| Compound | Space group | System | Functional | Remark | Result |
|---|---|---|---|---|---|
| gas-phase formation of InH₃ and HF from InH₂F and H₂ by protonolysis | - | - | ωB97M-V//ωB97X-D3(BJ) | this method missed its lab check on activation energies | enthalpy of activation at 298 K (singlet pathway, from separated reactants) 76.4 kJ/mol |
| a-GaZnO (Ga:Zn = 5:1) | - | Ga atom (bonded to 4 O at 1.83 to 1.87 Å) (the higher in coupling of 2 such), sample 8, generated by quenching, no defect introduced | HSE06 on r2SCAN geometries | such values missed their lab check; a learned potential made the glass | C_Q (e²qQ/h) of ⁷¹Ga 20.1 MHz |
| beta-Ga₂O₃ (010) (clean surface) | - | C atom (bonded to H, 2 C and Hf) of intact adsorbed HfCp(NMe2)3, surface coverage 0.73 nm⁻² | HSE06 ΔSCF on r2SCAN+rVV10 geometries | not checked against measurements; the surface is metastable, as it has a lower form; partly dissociated, with a bond stretched by over 18%; a bond of the surface opens | shift in carbon 1s binding energy from that of carbon bonded to H, 2 C and Hf in gaseous cyclopentadienyltris(dimethylamido)hafnium -0.65 eV |
| zinc-blende GaAs | F-43m | As on Ga's site next to a vacancy of Ga, charge -2, spin 1/2, about Cs symmetry, nucleus: Ga with 4 As at 2.45 to 2.46 Å, 10.23 Å from the atom with the most spin, mean of 2 alike | PBEsol on HSE06 geometries | the isotropic part lacks core polarization | isotropic hyperfine parameter a(⁶⁹Ga) 64.0 MHz; Ga-69 dipolar hyperfine constant A_dip (A∥ = A_iso + 2A_dip) 1.31 MHz |
| amorphous In₂O₃ network | - | one H2 molecule, at one cell's bottleneck, in a ring of 4 In and 4 O atoms, centred 1.74 Å from the nearest atom of the undisturbed glass, closest contact H to O 1.67 Å | rev-vdW-DF2 on r2SCAN+rVV10 geometries | not checked against measurements; a learned potential made the glass; bonds of the glass change; for the intact gas, which may also react with the glass | activation energy of permeability (peak of the lowest-barrier path across the glass, gas-phase reference) 2.07 eV; migration energy Em (deepest site to the peak of the lowest-barrier path across the glass) 2.09 eV |
| InP(110) slab, initially bare, with I surface coverage of 12.2 atoms per square nanometre | - | removal of one surface atom as InI(g), 1.47 nm² surface cell | HSE06//r2SCAN+rVV10 | not checked against measurements; a lower structure may exist; a rebuilt layer, which a real surface needn't reach; an upper bound | minimum removal energy over the sites sampled, any ligands coming from the surface 0.20 eV |
| orthorhombic germanium monoselenide | - | Br_Se | DFT-HSE06 | a charge may not be stable; this method missed its lab check | transition level ε(+/−) measured down from the CBM 0.07 eV |
| α-cristobalite SiO₂(101) surface with 4.9 single silanol groups/nm² | - | reaction O-WF5* + iPrOH → O-WF4(OiPr)* + HF (co-reactant's ligand exchange; following O-H* + WF6 → O-WF5* + HF; the grafted W is bonded to one O of the surface), 1.63 nm² supercell | r2SCAN+rVV10 | charges from the smooth valence density | QTAIM charge on the reacting W atom at the transition state 3.32 e; QTAIM charge on the reacting F atom at the transition state -0.72 e; QTAIM charge on the reacting O atom at the transition state -1.11 e; QTAIM charge on the reacting H atom at the transition state 0.72 e |
| amorphous Al2O3 on amorphous InGaZn4O7 | - | added N atom (bonded to 2 Al at 1.84 to 2.32 Å and 3 Zn at 1.90 to 2.15 Å; 0.1 Å into the amorphous InGaZn4O7 from the interface) at an O vacancy with 2 N in place of 2 O beside it (charge 0; 0.7 Å into the amorphous Al2O3 from the interface) in a stack | DFT-HSE06 | one small model of the interface; includes a wider rearrangement of the stack; atoms move off their sites | ground-state intrinsic atomic orbital (IAO) charge on the nitrogen atom -1.48 e |
| wurtzite AlN | P63mc | C on N's site next to Ca on Al's site, charge +1, spin 1/2, about Cs symmetry, nucleus: Al with 4 N at 1.86 to 1.94 Å, 1.94 Å from the atom with the most spin | DD-PBE0 on HSE06 geometries | this charge is never the stable one; the isotropic part lacks core polarization | ²⁷Al Fermi contact coupling A_iso -22.0 MHz; axial part b of the aluminum-27 hyperfine interaction (A∥ = A_iso + 2b) 0.94 MHz |
| N on O's site in amorphous Ga-Zn oxide (Ga:Zn = 2:1) | - | at an O site originally bonded to Ga at 1.82 Å, Ga at 1.95 Å, Zn at 1.98 Å | HSE06 (relaxed in HSE06) | a learned potential made the glass; not checked against measurements, and a related check on crystals missed; one site in one model | defect correlation energy U_eff 0.22 eV |
| hydroxylated monoclinic (1̄11) HfO₂ with surface densities of 2.3 × 10¹⁴ cm⁻² terminal OH, 2.3 × 10¹⁴ cm⁻² bridging OH and 2.3 × 10¹⁴ cm⁻² H₂O | - | Si atom (in C4H12NSi; bonded to 2 H and N, and to O of the surface) of the adsorbed product of the step O-H* + SiH2(NEt2)2 → O-SiH2(NEt2)* + HNEt2, surface coverage 0.76 nm⁻² | HSE06 ΔSCF on r2SCAN+rVV10 geometries | not checked against measurements; the product may have lower forms | Si 2p3/2 BE shift relative to Si with 2 H and 2 N neighbors in free SiH2(NEt2)2 molecules -0.22 eV |
| amorphous In-Ga-Zn oxide (In:Ga:Zn = 2:3:1) | - | Ga atom (bonded to 4 O at 1.86 to 1.91 Å), defect-free, quenched sample 8 | DFT-r2SCAN | such values missed their lab check; a learned potential made the glass | C_Q (e²qQ/h) of ⁷¹Ga -11.2 MHz; quadrupolar asymmetry parameter ηQ 0.81 |
| a single Au adatom on Si(111), with one Cl on each top Si atom | - | - | HSE06//r2SCAN+rVV10 | the same calculation in r2SCAN+rVV10 missed its lab check on barriers; the adatom is metastable, as it's lower once it enters or rearranges the surface; may depend on the cell and k-mesh | Ed (hopping, easiest direction) 0.127 eV |
| InAs (F-43m) at 6.25% Hg occupancy of the In site (1.1×10²¹ Hg atoms per cm³) | - | r2SCAN+rVV10-optimized lattice of the undoped material, ordered uncharged dopants | DFT-r2SCAN | not checked against measurements | average linear lattice strain if the cell were allowed to relax -0.036 %; (Δa/a)/N_dopant -0.32 Å³; theoretical ΔEg from dopant-induced strain only 0.006 eV |
| the aqueous equilibrium [Co(C2H7NO)(H2O)4]³⁺ + C2H7NO ⇌ [Co(C2H7NO)2(H2O)2]³⁺ + 2 H2O | - | ligand, in any protonation state: ethanolamine | DLPNO-CCSD(T)/CBS//B3LYP-D4 plus ωB97M-V/SMD solvation with no outer waters | the same calculation in ωB97M-V/SMD missed its lab check; the method's mean absolute error on like measurements is 9.5 log units | decadic logarithm of the complexation constant at 25 °C 16.7 |